Within PBE0-D3(BJ)//ωB97X-D3(BJ), gas-phase dissociative attachment (e + TaF₃(OH) → OH⁻ + TaF₃) (remark: not checked against measurements) is found to have a thermochemical reaction threshold ΔE(0 K) of 3.17 eV.

Within r2SCAN-D4//ωB97X-D3(BJ), the gas-phase ion-pair formation e⁻ + POCl2 → POCl⁺ + Cl⁻ + e⁻ (remark: not checked against measurements) is found to have a thermochemical reaction threshold ΔE(0 K) of 9.17 eV.

the SiH₃CHSiH₃⁺ (rearranged) + H + 2e⁻ channel in the electron ionization of gas-phase CH₂(SiH₃)₂ (parent molecule: 1,3-disilapropane) was studied in CCSD(T)//ωB97X-D3(BJ) (remark: not checked against measurements), where its thermochemical reaction threshold ΔE(0 K) equals 10.56 eV.

the gas-phase dissociative electron attachment e⁻ + SiPhCl3 → SiCl3 + Ph⁻ was studied in r2SCAN-D4//ωB97X-D3(BJ) (remark: not checked against measurements), where its thermochemical reaction threshold ΔE(0 K) equals 3.15 eV.